DFT results

With HSE06+D3(BJ), we obtain for monoclinic SbNSe (space group P21/c) (+1% biaxial strain in the (001) plane) a calculated band gap of 1.57 eV.